Computed values

GaCuLaCa, slab model of the (110) surface, thickness ≈ 10 Å, Sr substituted for the outermost Ca by GGA-PBEsol → mean distance to the nearest neighbour 2.932 Å, height between the outermost atoms 8.731 Å, distance from a replaced site to the nearest atom of the rest of the film 3.149 Å
TiInTlF$_6$ (space group Cm, monoclinic), (010) surface, 9.1 Å thick layer by HISS → theoretical band gap 3.99 eV
Y2TaNbSi2 (space group P-4m2), neutral Nb interstitial, 24-atom cell by r²SCAN+SOC → density of states within about 0.4 eV of the Fermi level 0.698 states/eV per atom
In4Ga2AlP7 (space group Cm), neutral In interstitial, 42-atom cell, from the pure elements by r²SCAN (remark: doubtful) → defect formation energy 4.42 eV